| crystal | case | method | remark | removal energy (at the easiest site found, with any ligands taken from the surface) [eV] |
|---|---|---|---|---|
| bare Al(110) following bromine adsorption, 8.9 × 10¹⁴ cm⁻² Br added | removal of one surface atom as AlBr2(g), 0.90 nm² surface cell | r2SCAN+rVV10 | not checked against measurements; a rebuilt layer, which a real surface needn't reach; an upper bound | 2.39 |
| 4H-SiC(0001), with one H on each top Si atom, after adsorbing 2.0 HCl per nm² | removal of one surface atom as SiH3(g), 0.98 nm² surface cell | rev-vdW-DF2//r2SCAN+rVV10 | not checked against measurements; a rebuilt layer, which a real surface needn't reach; an upper bound; on the hexagonally stacked one of this polytype's two terraces | 3.27 |
| previously adsorbate-free noncrystalline InGaZnO4 surface carrying 6.9 hydrogen adatoms per square nanometer | removal of one surface atom as H2O(g), 1.16 nm² surface cell | RPBE//r2SCAN+rVV10 | not checked against measurements; a rebuilt layer, which a real surface needn't reach; an upper bound; one patch of a glass that a learned potential made | 0.48 |
| initially bare MgO(100), after replacing 5.7 O per nm² by 2 F each | removal of one surface atom as MgF2(g), 1.41 nm² cell | r2SCAN+rVV10 | not checked against measurements; a rebuilt layer, which a real surface needn't reach; an upper bound | 6.08 |